Computed values

Cs2Pt3Ge3 (Cmcm), (001) surface; DFT (r2SCAN); work function φ 2.22 eV
Al₅Fe₂ (P6₃/mmc), (11-20) slab; DFT (r2SCAN); work function φ 4.20 eV
Pt₂B (Cmcm), (010) slab; r2SCAN+rVV10; work function φ 5.33 eV
full-Heusler SnMnRh₂, (110) slab; DFT (r2SCAN); work function φ 4.59 eV
RuNi₂Ta (P4/mmm), (111) slab; DFT (r2SCAN); work function φ 4.95 eV
CsSc2ThTe2 (P-3m1), (0001) surface; DFT (r2SCAN); work function φ 1.70 eV
Os₂ErHoB₄ (P2₁/m), (100) slab; r2SCAN+rVV10; work function φ 2.98 eV
Y2BiO2 (I4/mmm), (001) surface; DFT (r2SCAN); work function φ 5.34 eV
SnCu₂Te₃ (Imm2), (100) slab; r2SCAN+rVV10; work function φ 5.12 eV
PtHf₃ (Pm-3n), (210) slab; DFT (r2SCAN); work function φ 3.85 eV
Zn₂LaKSb₂O (P4/nmm), (001) slab; r2SCAN+rVV10; work function φ 1.37 eV
Co₆Mn₅Si (Immm), (123) slab; DFT (r2SCAN); work function φ 4.47 eV
Gd3AlO (Pm-3m), (110) surface; DFT (r2SCAN); work function φ 2.73 eV
Au₂Ti₄SiC₂ (P6₃/mmc), (0001) slab; DFT-PBEsol; work function φ 4.05 eV
Ho2Ni2Pb (Cmmm), (111) surface, no spin; DFT (r2SCAN); work function φ 3.72 eV
BiLaSe₃ (P2₁/m), (001) slab; r2SCAN+D4; work function φ 3.52 eV
AuZr (P4mm), (110) slab; DFT (r2SCAN); work function φ 4.05 eV
InNi₂Nd₂ (Cmmm), (061) slab, without spin polarization; DFT (r2SCAN); work function φ 3.20 eV
Fe₅MnSi₄ (R-3m), (11-20) slab; DFT (r2SCAN); work function φ 4.74 eV
NiFe₂Si₃ (Cmmm), (151) slab; DFT (r2SCAN); work function φ 4.71 eV
Bi₂Ru₈Hf₃Sc₃ (Pm-3m), (211) slab; DFT-PBEsol; work function φ 3.98 eV
Sn₃Pb₅La₂ (P4/mmm), (115) slab; DFT (r2SCAN); work function φ 3.60 eV
ZrPb2 (P6222), (11-21) surface; DFT (r2SCAN); work function φ 4.00 eV
Ga₂CuRh (P2₁), (10-2) slab; r2SCAN+rVV10; work function φ 4.70 eV
V₂CSe₂ (P-3m1), (0001) slab; DFT (r2SCAN); work function φ 5.12 eV
BiZr₂ (I4/mmm), (116) slab; r2SCAN+rVV10; work function φ 3.68 eV
Hf2C (P-3m1), (01-12) surface; DFT (r2SCAN); work function φ 3.39 eV
MnGe2O6 (P42/mnm), (110) surface; r2SCAN+U; work function φ 7.71 eV
Th2Pd6B (Fm-3m), (211) surface; DFT (r2SCAN); work function φ 3.97 eV
ScC (scandium monocarbide) (Pnma), (210) slab; DFT (r2SCAN); work function φ 3.47 eV
TiHfSb (I4/mmm), (116) slab; DFT (r2SCAN); work function φ 3.82 eV
Au₂Zr₃N₂ (R-3m), (0001) slab; DFT (r2SCAN); work function φ 3.72 eV